| compound | symmetry | system | method | remark | result |
|---|---|---|---|---|---|
| CaMgVO4F | C2/c | - | r2SCAN+D3(BJ) | - | calculated largest energy gap near the Fermi level 4.232 eV; calculated energy separation between the highest filled and lowest empty states 4.232 eV |
| AsLa2Pd2Si | P-6m2, #187 | - | DFT-HSE06 | - | density of states N(E) averaged over approximately EF ± 0.2 eV 0.311 states/eV per atom |
| (110) Au5Ta surface | P4/mmm, #123 | 8.2 Å thick | DFT-r2SCAN | - | electron work function 4.83 eV |
| NbO5V | Pmn21, #31 | - | HSE06+D3 | doubtful: the cell and its end members may not have kept one structure | ΔE_mix vs. Pmmn V2O5 and Pmmn Nb2O5 20.26 meV/atom |